{"compound": "Ca2LaOsO6", "space_group": "Pc", "method": "r²SCAN", "total magnetic moment per atom [Bohr magnetons per atom]": 0.00}